DFT results

| crystal | symmetry | system | theory | remark | result | lab value |
|---|---|---|---|---|---|---|
| Pt3TeSSe4 | - | two-dimensional crystal, uniaxially strained by +0.8% along a shortest lattice vector | GGA-PBEsol | - | lattice parameter a 3.740 Å; lattice constant b 19.23 Å; mean nearest-neighbor separation 2.477 Å; thickness between the outermost atoms 2.919 Å; shortest Pt–neighbor distance in the first coordination shell 2.392 Å; maximum first-shell bond length around platinum 2.636 Å | - |
| SnGe | No. 194 | - | MS2 | doubtful: it includes the strain energy of another functional's geometry | ΔE<sub>f</sub> 0.16 eV/atom | - |
| WMoS3Se | P3m1 | - | MACE-MPA-0 (machine-learned potential) | doubtful: it includes the strain energy of another functional's geometry | ΔE<sub>f</sub> -0.74 eV/atom | - |
| wurtzite CdS | P63mc | +1% biaxial strain in the (0001) plane | PW91 | - | calculated energy band gap 1.05 eV | unstrained CdS (P63mc): band gap = 2.4 eV (295 K) |